r2SCAN predicts that a neutral missing oxygen atom (v_O) in Sr3MgSi2O8 (space group P-3m1) (Wyckoff position 2d (1/3, 2/3, 0.01), O-rich conditions) (remark: Another defect let the crystal relax to a form that is 5 meV per atom lower, so the crystal is unstable at 0 K, and these numbers are for the undistorted form) has a defect formation energy without geometry optimisation of 6.11 eV and a variation of the total magnetic moment of 0.0 μB.

r2SCAN predicts that a neutral missing nitrogen atom (v_N) in Sc2Hf3N4 (space group P-3m1) (Wyckoff position 2c at (0, 0, 0.3), N-rich limit) has a defect formation energy without geometry optimisation of 4.65 eV and a variation of the total magnetic moment of 0.0 μB.

r2SCAN predicts that a neutral missing oxygen atom (v_O) in Ba2CaPd3O6 (space group Fmmm) (Wyckoff 32p, x = 0.19, y = 0.12, z = 0.4, O-rich growth) has a defect formation energy without geometry optimisation of 3.58 eV and a variation of the total magnetic moment of 0.0 μB.

r2SCAN gives a neutral missing oxygen atom (v_O) in ZnInGaO4 (space group R3m) (Wyckoff 3a, (x, y, z) = (0, 0, 0.36), O-rich chemical potentials) a defect formation energy without geometry optimisation of 4.88 eV and a variation of the total magnetic moment of 0.0 μB.